Simulation summary

Crystal, Space group, System, Theory, Result, experiment
monoclinic Fe3CoB4, "Pm, No. 6", -, PET-OMat-S (machine-learned potential), shear modulus (VRH average) 144.1 GPa; modulus of elasticity (Hill average) 365.6 GPa; ν (Hill average) 0.268, -
B20 manganese monosilicide (001), -, film 4.5 angstroms in thickness, PBEsol, work function 4.48 eV, -
wurtzite zinc selenide (10-10), -, film 10.3 angstroms in thickness, PBEsol, EA 3.95 eV, ZnSe (F-43m): electron affinity = 4.09 eV (300 K)
tetragonal tin(IV) fluoride, "I4/mmm, No. 139", "two-dimensional crystal, number of layers: 1", rev-vdW-DF2, VBM depth below vacuum 10.84 eV, -